Computed values

DFT-r2SCAN predicts that a (100)-oriented orthorhombic PtNiSi2 surface (Pmn2_1) (7.0 Å thick film) (remark: doubtful: it includes the strain energy of another functional's geometry) has a surface formation energy of 1.8 J/m2. MACE-MPA-0 (machine-learned potential) gives a (10-10)-oriented hexagonal ZrOs2 surface (P6_3/mmc) (4.5 Å thick film) a surface formation energy of 2.5 J/m2. r2SCAN+rVV10 gives a (101) slab of tetrataenite (NiFe) (8.2 Å thick film) (remark: doubtful: it includes the strain energy of another functional's geometry) a surface formation energy of 2.7 J/m2. DFT-PBEsol gives a (010)-oriented monoclinic PdNiGeSi surface (P2_1/m) (6.9 Å thick film) a surface formation energy of 1.6 J/m2. PET-OMAD-S (machine-learned potential) predicts that a (10-10)-oriented hexagonal Be2Mn surface (P6_3/mmc) (3.6 Å thick film) has a surface formation energy of 3.2 J/m2. SevenNet-l3i5+D3(BJ) (machine-learned potential) gives a (100)-oriented orthorhombic zirconium titanate surface (Pmma) (5.8 Å thick film) a surface formation energy of 1.0 J/m2. DFT-PBEsol gives a (110)-oriented Heusler TiFe2Sn surface (4.2 Å thick film) (remark: doubtful) a surface formation energy of 2.0 J/m2. DFT (LDA) predicts that a (11-20)-oriented trigonal CoAuAl3 surface (P3m1) (8.2 Å thick film) has a surface formation energy of 1.7 J/m2.